DFT results

## the gas-phase dissociation MoO2(Me-amd)⁻ → MoO2⁻ + Me-amd, Me-amd: N,N'-dimethylacetamidinato
ωB97M-V//ωB97X-D3(BJ) results
remark: not checked against measurements
dissociation energy at 0 K: 4.10 eV